NaKGe₂As₂, (11-20)-oriented slab, with a thickness of about 8 Å
functional: HSE12s
calculated energy gap: 0.86 eV

WTiO4 (P21212)
functional: HSE06
calculated energy gap: 0.00 eV